DFT results

Compound; Symmetry; System; Theory; Result
Y2RhZn; P4/mmm; -; DFT-PBE; average DOS within approximately ±0.4 eV of the Fermi level 0.692 states/eV per atom
NiAs-type SnCu; -; neutral copper vacancy defect, 32-atom cell; DFT (LDA); average DOS within approximately ±0.4 eV of the Fermi level 0.319 states/eV per atom
HfTaNb2C4; P4mm; -; DFT-r2SCAN; average DOS within approximately ±0.4 eV of the Fermi level 0.300 states/eV per atom
Fe4Co2NiPd; Pmma; -; optB88-vdW; "average DOS within approximately ±0.4 eV of the Fermi level 1.117 states/eV per atom; spin polarisation near the Fermi level -36.46 %; largest local spin magnetic moment μ_spin 2.652 μB"
YRu3B2; P6/mmm; P substituting for B, 25% P; revPBE; average DOS within approximately ±0.4 eV of the Fermi level 0.567 states/eV per atom
LiBe2PbGe; P4/nmm; germanium-site arsenic, 1 in 6; WC; average DOS within approximately ±0.4 eV of the Fermi level 0.194 states/eV per atom
Nb2Cd3Sb2P2; Cmm2; -; DFT (LDA); average DOS within approximately ±0.4 eV of the Fermi level 0.630 states/eV per atom
HgIn2; I4/mmm; indium-site cadmium, 25% Cd; PW91; average DOS within approximately ±0.4 eV of the Fermi level 0.392 states/eV per atom